{"formula": "hydrogen-passivated (2×1) reconstruction of the germanium (001) surface, outside the reaction site", "case": "reaction BCl2* + H* → BCl* + HCl(g) (elimination from an adsorbed fragment; the group's Cl leaves with the other site's H, and its B atom bonds to that site) at the two atoms of one dimer (Ge-BCl2 and Ge-H), lateral cell area of 2.56 nm²", "xc": "ωB97M-V//r2SCAN+rVV10", "remark": "not checked against measurements", "E_act [eV]": 2.93}
{"formula": "a-SiO2/a-InGaZnO4 stack", "case": "O atom (bonded to 2 Ga at 1.83 Å with an angle of 139°; 2.9 Å from the defect's centre; 3.0 Å into the amorphous InGaZnO4 from the interface) at an O vacancy with 2 N in place of 2 O beside it (charge 0; 1.0 Å into the amorphous InGaZnO4 from the interface) in a stack", "xc": "PBEsol ΔSCF on HSE06 geometries", "remark": "atoms' shifts narrowly missed their lab check; one small model of the interface; includes a wider rearrangement of the stack", "O 1s core-electron binding energy shift (ΔCEBE), zeroed at the interior average of the amorphous InGaZnO4 film without the defect [eV]": -0.30, "O 1s core-level shift in the initial-state approximation, relative to the average for atoms inside the amorphous InGaZnO4 in the absence of the defect [eV]": -0.49, "O 1s CLS, screening part (ref. mean line inside defect-free a-InGaZnO4) [eV]": 0.19}